{"compound": "VIn₃O₇", "space_group": "Cmcm", "method": "DFT (r2SCAN)", "energy above hull [meV/atom]": 66, "cohesive energy [eV/atom]": 4.91, "density [g/cm³]": 6.40}
{"compound": "tetragonal CsAuBr3 perovskite", "space_group": "I4/mmm", "method": "r2SCAN+rVV10", "energy above hull [meV/atom]": 0.0, "cohesive energy [eV/atom]": 2.83, "density [g/cm³]": 5.70, "formation energy with spin-orbit coupling [eV/atom]": -1.021}
{"compound": "Bi14O16(SO2)(SO4)4", "space_group": "C2", "method": "DFT (r2SCAN)", "energy above hull [meV/atom]": 31, "cohesive energy [eV/atom]": 4.10, "density [g/cm³]": 7.38, "formation energy with spin-orbit coupling [eV/atom]": -1.276}
{"compound": "Tb4N2Se3", "space_group": "C2/m", "method": "DFT (r2SCAN)", "remark": "4f levels left out", "energy above hull [meV/atom]": 0.0, "density [g/cm³]": 7.18}